DFT results

With HSE06, we obtain for rhombohedral BaCuF₆ in R3̄m a calculated band gap Eg of 0.99 eV.
Calculations on Ba8Au4Zn in C2/m with r²SCAN yield a N(EF) of 0.77 per eV per atom and a bare Sommerfeld coefficient of 23.5 mJ/(mol K²).
With r²SCAN, we obtain for Y2NbPt3Si4 in P-4m2 a Nb-site Vzz of -0.64 ×10²¹ V/m², a modulus of the niobium nuclear quadrupole coupling e²Qq/h of 4.96 MHz and a Nb NQR frequency ν_NQR (highest line) of 0.827 MHz.
With r²SCAN, we obtain for monoclinic Ca₆PN₂ in C2/m a Ca 3d PDOS at EF (states/eV/Ca atom) of 0.032, a P 3p PDOS at EF (states/eV/P atom) of 0.031 and a N 2p PDOS at EF (states/eV/N atom) of 0.010.
Calculations on AlAsO4 in I-4 (at 600 K) with r²SCAN yield a phonon frequency at 50% of cumulative κ_lat (grain size 100 nm) of 81 1/cm and a phonon frequency at 90% of cumulative κ_lat (grain size 100 nm) of 191 1/cm.
With r²SCAN, we obtain for monoclinic IrSe₂F in C2/m an Ir-site Vzz of -23.9 ×10²¹ V/m², a quadrupole asymmetry parameter for iridium of 0.62, a modulus of the iridium nuclear quadrupole coupling e²Qq/h of 471 MHz and an Ir NQR frequency ν_NQR (highest line) of 250 MHz.
Calculations on a neutral Al vacancy in Mn2VAl in Fm-3m (Al-rich) with r²SCAN yield a formation energy before relaxation of 3.52 eV.
With r²SCAN+rVV10, we obtain for cubic Pd₁₆S₇(110) with a cubic Nb₃Au(110) overlayer (remark: the work of separation and contact potential missed their lab checks) a contact potential of -0.88 eV.
With r²SCAN, we obtain for tetragonal Sr₂MgGa₂ in P4/mbm a product of resistivity and electron mean free path along the least favourable axis of 21.8 ×10⁻¹⁶ Ω m² and a spin polarization P of the electric current of 5 %.
With r²SCAN, we obtain for Cr2RhC in R-3m an asymptotic Curie temperature of -639 K.
With r²SCAN, we obtain for c-BN (remark: signs depend on the cell's orientation) a 41 component of the linear electro-optic tensor r of 0.11 pm/V.
Calculations on monoclinic K₃Tm(PO₄)₂ in P2₁/m (at 300 K) with r²SCAN yield a four-phonon percentage of the total scattering rate of heat-carrying phonons of 9.